Simulation summary

With r²SCAN, we obtain for ZnAu₂Al in P4/mmm, No. 123 a basal-plane resistivity scaling figure of merit (ρ0λ) of 9.955 10⁻¹⁶ Ω m² and a c-axis resistivity scaling figure of merit (ρ0λ) of 10.66 10⁻¹⁶ Ω m².
Calculations on ZnZrNi₂ in P4/mmm, No. 123 with r²SCAN yield a basal-plane resistivity scaling figure of merit (ρ0λ) of 9.173 10⁻¹⁶ Ω m² and a c-axis resistivity scaling figure of merit (ρ0λ) of 10.43 10⁻¹⁶ Ω m².
With r²SCAN, we obtain for Ti₂CAs in R3m, No. 160 a basal-plane resistivity scaling figure of merit (ρ0λ) of 11.31 10⁻¹⁶ Ω m² and a c-axis resistivity scaling figure of merit (ρ0λ) of 8.152 10⁻¹⁶ Ω m².
Calculations on TiNbP₂ in P3̄m1, No. 164 with PBEsol yield a basal-plane resistivity scaling figure of merit (ρ0λ) of 12.64 10⁻¹⁶ Ω m², a c-axis resistivity scaling figure of merit (ρ0λ) of 11.32 10⁻¹⁶ Ω m², a VRH Poisson's ratio of 0.248, a polycrystalline P-wave velocity of 7.426 km s⁻¹, a shear sound speed (polycrystalline) of 4.300 km s⁻¹ and a θD from elastic constants of 572.0 K.
Calculations on TaPt2Ni in I4/mmm with r²SCAN yield a basal-plane resistivity scaling figure of merit (ρ0λ) of 14.69 10⁻¹⁶ Ω m² and a c-axis resistivity scaling figure of merit (ρ0λ) of 11.05 10⁻¹⁶ Ω m².
With r²SCAN, we obtain for W2MoPd in P4/mmm a basal-plane resistivity scaling figure of merit (ρ0λ) of 8.945 10⁻¹⁶ Ω m² and a c-axis resistivity scaling figure of merit (ρ0λ) of 7.177 10⁻¹⁶ Ω m².
Calculations on Ba in Im3̄m, No. 229 (+3% isotropic strain within the (001) plane) with r2SCAN+D3(BJ)-ATM yield a basal-plane resistivity scaling figure of merit (ρ0λ) of 25.44 10⁻¹⁶ Ω m², a c-axis resistivity scaling figure of merit (ρ0λ) of 27.95 10⁻¹⁶ Ω m², a strain energy Es of 4.707 meV/atom and a mean biaxial stress (tension positive) of 0.388 GPa.
With PBEsol, we obtain for SrPdSb in P63/mmc a basal-plane resistivity scaling figure of merit (ρ0λ) of 11.92 10⁻¹⁶ Ω m², a c-axis resistivity scaling figure of merit (ρ0λ) of 36.33 10⁻¹⁶ Ω m², a VRH Poisson's ratio of 0.318, a polycrystalline P-wave velocity of 3.791 km s⁻¹, a shear sound speed (polycrystalline) of 1.960 km s⁻¹ and a θD from elastic constants of 219.0 K.
Calculations on BaPdZn₂ in R3m, No. 160 with r²SCAN yield a basal-plane resistivity scaling figure of merit (ρ0λ) of 11.45 10⁻¹⁶ Ω m² and a c-axis resistivity scaling figure of merit (ρ0λ) of 22.25 10⁻¹⁶ Ω m².
Calculations on Ti2Zn2InGa in P-6m2 with PBEsol yield a basal-plane resistivity scaling figure of merit (ρ0λ) of 58.65 10⁻¹⁶ Ω m², a c-axis resistivity scaling figure of merit (ρ0λ) of 46.68 10⁻¹⁶ Ω m², a VRH Poisson's ratio of 0.238, a polycrystalline P-wave velocity of 5.440 km s⁻¹, a shear sound speed (polycrystalline) of 3.190 km s⁻¹ and a θD from elastic constants of 417.6 K.
With r²SCAN, we obtain for Lu2WMo in P4mm a basal-plane resistivity scaling figure of merit (ρ0λ) of 10.87 10⁻¹⁶ Ω m² and a c-axis resistivity scaling figure of merit (ρ0λ) of 17.80 10⁻¹⁶ Ω m².
Calculations on LaGa₂ in P6/mmm, No. 191 with r²SCAN yield a basal-plane resistivity scaling figure of merit (ρ0λ) of 16.83 10⁻¹⁶ Ω m² and a c-axis resistivity scaling figure of merit (ρ0λ) of 24.03 10⁻¹⁶ Ω m².